DFT results

| Compound | Space group | Case | Theory | Remark | Lowest eigenvalue of the saddle-point elastic dipole tensor relative to the orientation-averaged ground state (positive for lattice expansion) [eV] | Intermediate principal value of the saddle-point elastic dipole tensor relative to the orientation-averaged ground state (positive = expansive) [eV] | Largest principal value of the saddle-point elastic dipole tensor relative to the orientationally averaged ground-state dipole tensor (positive for lattice expansion) [eV] |
|---|---|---|---|---|---|---|---|
| diamond cubic Si | Fd-3m | Ge migration by the vacancy mechanism, path: the lowest for long-range travel, on Si's site, paired with a vacancy of Si, charge 0 | DFT-r2SCAN | a rival form or path lies close; this method missed its lab check | -14.6 | 2.7 | 2.9 |